AlN, Al-site Re, charge +3, spin 1/2, about Cs symmetry, nucleus: Al with 4 N at 1.85 to 2.01 Å, 3.22 Å from the atom with the most spin, mean of 2 alike by PBEsol on HSE06 geometries (remark: the isotropic part lacks core polarization) → isotropic ²⁷Al hyperfine coupling a 8.61 MHz, axial ²⁷Al hyperfine coupling b (A∥ = a + 2b) 1.23 MHz
corundum (Al<sub>2</sub>O<sub>3</sub>), Al-site Ta, charge 0, spin 1, about C3 symmetry, nucleus: Al with 6 O at 1.84 to 1.97 Å, 2.85 Å from the atom with the most spin, mean of 3 alike by HSE (remark: the isotropic part lacks core polarization) → isotropic ²⁷Al hyperfine coupling a 1.00 MHz, axial ²⁷Al hyperfine coupling b (A∥ = a + 2b) 0.69 MHz